First-principles data

compound & symmetry & method & result & expt. \\
\hline
AlIn$_{2}$Mg$_{2}$Li$_{5}$ & R-3m & PBEsol & density 3.17 g/cm3; total DOS at the Fermi energy 0.26 per eV per atom & - \\
BaNdO$_{4}$B & Pmc2$_{1}$ & r2SCAN & density 5.53 g/cm3 & - \\
ordered K$_{1.5}$Na$_{1.5}$As & P2$_{1}$/m & r²SCAN+rVV10 & density 2.33 g/cm3; energy relative to the most stable decomposition products 12 meV/atom; E$_{coh}$ 2.05 eV per atom & - \\
PbHgYb$_{3}$H$_{2}$ & I4mm & r2SCAN & density 10.89 g/cm3; E$_{coh}$ 2.72 eV per atom; total DOS at the Fermi energy 0.642 per eV per atom & - \\
ordered ThTe$_{0.5}$Se$_{0.5}$ & P4/mmm & r2SCAN & density 10.42 g/cm3; energy relative to the most stable decomposition products 106 meV/atom; E$_{coh}$ 5.55 eV per atom & - \\
Au$_{2}$LiPS$_{4}$ & I222 & r²SCAN+D4 & density 5.59 g/cm3; energy relative to the most stable decomposition products 8 meV/atom & - \\
CaZnS$_{4}$C$_{4}$N$_{4}$ & I-4 & r2SCAN & density 2.02 g/cm3; energy relative to the most stable decomposition products 282 meV/atom; E$_{coh}$ 4.86 eV per atom & - \\
KTlC4 & Cmmm & r²SCAN+rVV10 & density 4.40 g/cm3; energy relative to the most stable decomposition products 31 meV/atom; E$_{coh}$ 5.73 eV per atom; total DOS at the Fermi energy 0.25 per eV per atom & - \\
PdBe12 & I4/mmm & r2SCAN & density 3.24 g/cm3; energy relative to the most stable decomposition products 88 meV/atom; E$_{coh}$ 3.88 eV per atom; total DOS at the Fermi energy 0.13 per eV per atom & density 3.18 g/cm³ \\
Zr$_{3}$MgN$_{4}$ & Pm-3m & r2SCAN & density 6.29 g/cm3; energy relative to the most stable decomposition products -18 meV/atom; E$_{coh}$ 6.55 eV per atom; total DOS at the Fermi energy 0.16 per eV per atom & - \\
Cs2K8U5O20 & I4/m & r²SCAN+rVV10 & density 5.46 g/cm3; energy relative to the most stable decomposition products 13 meV/atom; E$_{coh}$ 5.60 eV per atom & - \\
AlNaS$_{2}$ & R-3m & r2SCAN & density 2.65 g/cm3; E$_{coh}$ 4.02 eV per atom & - \\